Simulation summary

HSE06 on r2SCAN geometries predicts that a Ga atom (neighbours O at 1.81, 1.83 and 1.83 Å; H at 1.64 Å; nearest metal Zn at 2.68 Å; 1.64 Å from the defect) at an O vacancy holding one H (charge +1; as H on metal; the missing O was bonded to 2 Ga and 1 Zn; nearest metals Ga at 1.8 Å, Ga at 1.9 Å, Zn at 2.6 Å, Zn at 3.0 Å and Zn at 3.2 Å) in InGaZnO4 (amorphous, low density, 5.24 g/cm³) (remark: such values missed their lab check; a learned potential made the glass; the sign means little, as η is near 1) has a ⁷¹Ga quadrupole coupling C_Q (eQV_zz/h) of -5.2 MHz and a quadrupolar asymmetry parameter η_Q of 0.84.